Computed values

compound; space group; case; method; result
Pb3MgSe4; R-3m; under uniaxial strain of +1.5% in the [1-100] direction, other dimensions fixed; DFT (r2SCAN); computed lowest direct band-gap energy E_dir 0.851 eV
Ga4TeSeS2; -; sheet, +0.75% uniaxial strain along a shortest lattice vector; MS2; direction-averaged hole mass m_h (harmonic mean) 0.229 m_0